## EuB2O2F4 [C2]
DFT (r2SCAN) results
density: 4.57 g/cm³
energy above competing phases: 137 meV/atom
cohesive energy: 5.79 eV/atom